Simulation summary

formula  method  remark  ΔE_diss(0 K) [eV]
WO2F2 → WO2F + F (gas phase)  B2GP-PLYP-D3(BJ)//ωB97X-D3(BJ)  not checked against measurements  6.10
Bi(OH)2 → Bi(OH) + OH (gas phase)  r2SCAN-D4//ωB97X-D3(BJ)  not checked against measurements  2.69